DFT results

compound	symmetry	theory	result
Ho2ZrS5	Pnma	DFT (r2SCAN)	electronic permittivity 8.28; ionic permittivity 10.1; refractive index 2.88; birefringence 0.070; reflectance below the gap 0.234; electronic polarisability 27.2 Å³ per formula unit
Mg4B6O12Se	I-43m	hybrid DFT (HSE06)	electronic permittivity 2.88; refractive index 1.70; birefringence 0.000; reflectance below the gap 0.067; electronic polarisability 21.2 Å³ per formula unit
CrTa2F12	P-1	r2SCAN+U+rVV10 and HSE06	electronic permittivity 2.26; ionic permittivity 3.09; refractive index 1.50; birefringence 0.006; reflectance below the gap 0.040; electronic polarisability 14.3 Å³ per formula unit
rutile-like Co(dca)2	-	hybrid DFT (HSE06)	electronic permittivity 2.87; refractive index 1.69; birefringence 0.475; reflectance below the gap 0.066; electronic polarisability 14.4 Å³ per formula unit